Q: What does rev-vdW-DF2 give for Ge2OS (P-4m2, tetragonal)?
A: The average volume per atom is 18 Å3/atom.

Q: What does PET-OMat-S (machine-learned potential) give for Ga3InP3Sb (Pmm2, orthorhombic)?
A: The bulk modulus is 59 GPa.

Task: estimate the PBE result for Sn2CuAu (Imm2, orthorhombic).
Answer: average volume per atom 22 Å3/atom

Task: estimate the MS2 result for wurtzite SiGe (P63mc, hexagonal).
Answer: average volume per atom 21 Å3/atom